DFT results

crystal, space group, case, method, result
Pt3Pd13, Amm2, "Zn substituting for Pd (site 2 of 7), 1 in 26", DFT-HSE06, substitution energy -2.03 eV
ScIBr, P21/m, "isolated sheet, 2-layer slab", r2SCAN+D3(BJ), computed band gap Eg 0.00 eV
Cs2N3Br, P4/mbm, -, DFT-PBEsol, average electron effective mass 0.69 m0
Ag7Cu2 (0001) surface, R-3, 13.6 Å thick layer, DFT-HSE06, DOS within ~0.2 eV of EF 0.260 states/eV per atom
BaSrY2O5, Cm, -, MACE-MPA-0 (machine-learned potential), G_Hill 41.17 GPa; polycrystalline Young's modulus (Hill) 108.2 GPa; frequency of the highest optical mode at Γ in the computed cell 500.0 cm^-1; ΔH_mix relative to Ba2Y2O5 (C2/m) and Sr2Y2O5 (C2/m) 7.649 meV/atom; ν (Hill average) 0.315; vL (polycrystal) 5.439 km s⁻¹
ordered W0.5Mo0.5SSe, -, "S-site As (As(S)) (next to 2 Mo and 1 W) in a sheet, on 1 of 12 sublattice sites", DFT-HSE06, computed largest gap near EF 1.945 eV; computed gap between the highest occupied and lowest unoccupied levels 0.000 eV
TiVO4 (100) surface, I41md, 9.7 Å thick layer, DFT-HSE06, largest on-site spin moment 1.535 μ_B
Fe3PdNi6, P21/m, -, DFT-r2SCAN, ΔEf -0.05 eV per atom
Ti3Co2Au3 (10-10) surface, P-62m, 17.6 Å thick layer, DFT-PBEsol, computed band gap Eg 0.00 eV
WIr3Co2 (110) surface, C2/m, 10.1 Å thick layer, DFT-r2SCAN, DOS within ~0.2 eV of EF 0.916 states/eV per atom; degree of spin polarisation around EF -24.26 %; largest on-site spin moment 2.164 μ_B
C15 TaV2, -, -, DFT-HSE06, DOS within ~0.4 eV of EF 0.949 states/eV per atom
BaRhAl6, P4/mmm, "Al-site Tl (Tl(Al)) (next to 5 Al), on 1 of 24 sublattice sites", SCAN+rVV10, DOS within ~0.4 eV of EF 0.357 states/eV per atom